First-principles data

Calculations on a Zn atom (bonded to 4 O; 2.86 Å from the defect) at an O vacancy holding one H (charge +1; as H on metal; the missing O was bonded to 1 In, 1 Ga and 2 Zn; nearest metals Zn at 2.1 Å, Ga at 2.1 Å, In at 2.1 Å, Zn at 2.3 Å and Zn at 3.3 Å) in InGaZnO$_4$ (amorphous) with r²SCAN (remark: not checked against measurements; a learned potential made the glass; without the cell's charged background, about 0.2 eV higher per unit of positive charge; with the core hole its sign may differ) yield an initial-state Zn 1s binding-energy shift (relative to its element's mean in the defect-free film) of -0.26 eV and an initial-state Zn 1s binding-energy shift (relative to the same atom without the defect) of 0.06 eV. With PBE0-D3(BJ)//ωB97X-D3(BJ), we obtain for gaseous RuI⁻ (quintet, anion of: ruthenium monoiodide) (remark: the triplet is spin-contaminated, so the true gap may differ much) an electronic energy of the triplet relative to the quintet of 0.29 eV. With ωB97M-V//r2SCAN+rVV10, we obtain for the reaction Ti(hfac)* + F* + Hhfac(g) → Ti(hfac)2* + HF(g) at a top Ti atom (originally bonded to 4 O and 2 F) on fluorinated anatase TiO$_2$(101) at 10.3 F/nm² (A = 1.16 nm² per surface cell) (remark: not checked against measurements; a state may be metastable; crowded by its periodic images) a reaction energy of the ligand's uptake of 0.98 eV. With r2SCAN-D4//ωB97X-D3(BJ), we obtain for the gas-phase dissociation CF3CF=CH2 → CH2CFCF2 + F (parent molecule: 2,3,3,3-tetrafluoropropene) (remark: not checked against measurements) a bond dissociation energy at 0 K of 4.76 eV. Calculations on the reaction BHN(CH3)2* → N(CH3)2* + BH* on Mo(111) with rev-vdW-DF2 (remark: not checked against measurements) yield a reaction energy (each species adsorbed separately) of 0.09 eV. With r²SCAN, we obtain for Ni in an interstitial position in anosovite-type N$_5$Ta$_3$ a Bader charge of the Ni atom (defect charge +4) of 1.09 e, a Bader charge of the Ni atom (defect charge +3) of 0.99 e, a Bader charge of the Ni atom (defect charge +2) of 1.06 e, a Bader charge of the Ni atom (defect charge +1) of 0.62 e and a Bader charge of the Ni atom (defect charge 0) of 0.40 e. Calculations on the reaction [C4H10N]* + HfCl4 → Cl* + [C4H10N]HfCl3 at a full inhibitor layer of butylamine (bound by BuNH2 + OH* → C4H10N* + H2O; 4.2 per nm²), less one molecule per cell, on amorphous HfO$_2$ with 6.7×10¹⁴ OH/cm² (cell footprint 1.19 nm², gas pressure set to 10 Pa) with transition-state theory on optB88-vdW//r2SCAN+rVV10 (remark: not checked against measurements; from a constrained structure, not a true saddle; one patch of a glass that a learned potential made; the constraint may raise the top; the products lie above the transition state; with estimated vibrations) yield a log10 of the rate constant of the reaction from the adsorbed state in s⁻¹ (250 °C) of 4.0. With harmonic transition-state theory on rev-vdW-DF2, we obtain for the Rh(CH$_2$CHCH)(CO)$_2$* fragmentation step giving Rh(CO)$_2$* + CH$_2$CHCH* on a RhAl(110) slab with an Al/Rh mixed termination (remark: this method missed its lab check on barriers; the saddle has no imaginary mode on a rigid slab) a log10 of the forward rate constant in s⁻¹ (200 °C) of 8.4, a log10 of the forward rate constant in s⁻¹ (300 °C) of 9.2, a log10 of the forward rate constant in s⁻¹ (400 °C) of 9.7 and a log10 of the backward rate constant in s⁻¹ (300 °C, per site at unit coverages) of 10.4. With r2SCAN ΔSCF on HSE06 geometries, we obtain for a Si atom (bonded to 4 O at 1.58 to 1.78 Å; 2.7 Å from the defect's centre; 2.5 Å into the amorphous SiO2 from the interface at the Ga face (0001) of GaN) at a Ga dangling bond (backed by three N) with added H (charge +2; 1.1 Å into the amorphous SiO2 from the interface at the Ga face (0001) of GaN) in a stack of GaN/SiO$_2$ heterostructure formed on the polar surfaces of GaN (remark: atoms' shifts narrowly missed their lab check; one small model of the interface; the passivant doesn't stay bonded at the defect; a bond of the stack has broken; the defect has rebonded away from its first site; the frozen core made Si's shifts 12% too large in test molecules) a core-level Si 2p binding-energy shift (relative to the mean line inside the amorphous SiO2 without the defect) of 1.29 eV. With RPBE on r2SCAN geometries, we obtain for interstitial Si ($\mathrm{Si_{i}}$) diffusion in CW (space group P-6m2) (remark: not checked against measurements) a migration barrier (within the (001) plane) of 2.51 eV, a upper bound on the migration barrier (in all three dimensions) of 5.56 eV and a solution energy at the highest saddle (against bulk Si) of 8.08 eV. Calculations on a surface Si atom (bonded to 3 Co and Si, and to O of the adsorbate; 0.1 Å above the adsorbate-free surface's top heavy atom) beside intact adsorbed Co(CO)3(NO) on adsorbate-free CoSi$_2$(111) cut to expose an intact Si-Co-Si sandwich layer (coverage 0.91 × 10¹⁴ cm⁻²) with r2SCAN ΔSCF on r2SCAN+rVV10 geometries (remark: its lab check passed, but had no case like this; at best metastable, as a reacted form is lower) yield a core-level Si 2p3/2 binding energy (from the Fermi level, calibrated to one measured line) of 99.45 eV, a core-level Si 2p3/2 binding-energy shift (relative to the substrate's own line) of 0.06 eV, an initial-state part of the Si 2p3/2 shift (relative to the substrate's own line) of 0.14 eV and a final-state (screening) part of the Si 2p3/2 shift (relative to the substrate's own line) of -0.08 eV. With r2SCAN+rVV10 with HSE06 band edges, we obtain for interstitial O in wurtzite CdS (space group P63mc) (with the pure elements as reservoirs) (remark: a lower state may be missing; not checked against measurements) a formation energy with Fermi level in mid gap of 0.07 eV and a most stable charge with Fermi level in mid gap of 0.00 e. With ωB97M-V//ωB97X-D3(BJ), we obtain for gaseous tBu-amd (name: the neutral radical of the N,N'-di-tert-butylacetamidinato ligand) a N 2p share of the orbital emptied by vertical ionization of 64 %, a C 2p share of the orbital emptied by vertical ionization of 21 %, a N 2s share of the orbital emptied by vertical ionization of 8 % and a root-mean-square radius of the orbital emptied by vertical ionization of 1.7 Å. Calculations on gaseous GeEt with PBE0-D3(BJ) yield a Ge-C distance (centre to ligand) of 1.990 Å, an intrinsic atomic orbital charge on the central Ge of 0.23 e and a Bader charge on the central Ge of 0.42 e. With r2SCAN+rVV10, we obtain for the etch step F2(g) → F (on a further Si) + F (on its neighbour Ge and a further Si), with the surface's Ge-Si parted (the first reaction of F2 near the Si-Ge dimer bond of (*Ge)2(*GeF)SiF; Ge in place of three of the site's Si neighbours) on silicon (100)-(2×1) with a single fluorine on each dimer atom (A = 1.18 nm² per surface cell) a zero-point correction to the activation barrier (from the adsorbed state) of -0.02 eV, a zero-point correction to the transition-state energy (relative to the separated reactants) of 0.00 eV, a zero-point correction to the adsorption energy before reaction of 0.03 eV and a zero-point correction to the reaction energy (from the separated reactants to the product) of 0.05 eV. With B3LYP-D4/C-PCM, we obtain for the second intermediate in the aqueous cleavage of the Si-N bond of Si(NH2)2(OH)-NHSiH3 (a cluster model of silicon nitride) by H2O2 (keeping its O-O bond) (3 further explicit waters, etchant at 1 mol/L, associative path; at this point: adduct) a Si-N distance (bond to the leaving group) of 1.946 Å. Calculations on gaseous Al(py)Cl3 (from the crystal with space group P21/c, 4 formula units per primitive cell, hypothetical packing copied from the Ga analogue) with rev-vdW-DF2 yield a dipole moment of 9.12 D, a mean Al-Cl bond length of 2.126 Å and a mean Al-N bond length of 1.988 Å. Calculations on polar orthorhombic (Pca21) HfO2 with La on 6.25% of the cation sites and compensating vacancies on 1.56% of the O sites, with the dopants filling adjacent cation planes in turn, normal to the polar phase's c axis (stress-free, Hf30La2O63 cell, lowest unconstrained path found for polarization reversal in 32 formula units) with HSE06 on r2SCAN+rVV10 geometries yield a calculated band gap (at the transition state) of 4.95 eV. With scalar-relativistic r2SCAN, we obtain for a free pair of neutral nitrogen and antimony atoms (pair energy minus the sum of the isolated-atom energies, lowest state found) (remark: not checked against measurements) an interaction energy (1.6 Å apart) of -1.906 eV and an interaction energy (1.8 Å apart) of -3.298 eV. With r2SCAN with a full core hole, we obtain for an O atom (neighbours Zn at 1.97 Å (which has 4 O), Zn at 1.99 Å (4 O), Zn at 1.99 Å (4 O), In at 2.16 Å (5 O)) in amorphous In-Zn-O with In:Zn = 1:3 (no defects, quench #1, broadening = 1 eV, energy calibrated to expt. ZnO peak) (remark: such values missed their lab check; a learned potential made the glass) an onset of the O K-edge absorption (where the cross-section reaches 0.25 Mb) of 532.08 eV, a centroid of the O K-edge absorption (over 528 to 548 eV) of 538.56 eV, a peak energy of the O K-edge absorption (1st of 5 peaks) of 533.5 eV, a peak energy of the O K-edge absorption (2nd of 5 peaks) of 535.4 eV, a peak energy of the O K-edge absorption (3rd of 5 peaks) of 538.0 eV and a peak energy of the O K-edge absorption (4th of 5 peaks) of 542.7 eV. Calculations on a free pair of neutral sulfur and cesium atoms (pair energy minus the sum of the isolated-atom energies, lowest state found) with scalar-relativistic r2SCAN (remark: not checked against measurements) yield an interaction energy (0.25 Å apart) of 9117.3 eV, an interaction energy (0.3 Å apart) of 6063.4 eV, an interaction energy (0.35 Å apart) of 4094.4 eV, an interaction energy (0.4 Å apart) of 2870.8 eV, an interaction energy (0.45 Å apart) of 2088.1 eV and an interaction energy (0.5 Å apart) of 1568.0 eV. With RPBE on r2SCAN geometries, we obtain for Ru on Ti's site in TiN (space group Fm-3m) (remark: not checked against measurements) a solution energy (against bulk Ru and bulk Ti) of 4.77 eV. With r2SCAN-D4//ωB97X-D3(BJ), we obtain for TeBr$_3$⁻ formation by electron attachment to gas-phase TeBr$_4$ with loss of a neutral bromine atom (remark: not checked against measurements) a thermochemical threshold energy at 0 K of -1.74 eV. With ωB97M-V/SMD//B3LYP-D4, we obtain for Ge–O bond cleavage by aqueous F⁻ in GeF$_3$-OSiH$_3$ (a cluster model of SiGe oxide) (3 additional explicit water molecules, 1 M etchant, associative mechanism) (remark: this method missed its lab check) a Gibbs energy of the fourth transition state relative to the separated reactants (Ge-O breaks, 25 °C) of -44.2 kJ/mol and a Gibbs energy of the product complex relative to the separated reactants (25 °C) of -68.3 kJ/mol.